{"compound": "Mo4S5Se2Te", "system": "sheet", "method": "HSE06", "calculated widest gap near the Fermi level [eV]": 2.058, "calculated gap between filled and empty levels [eV]": 2.058}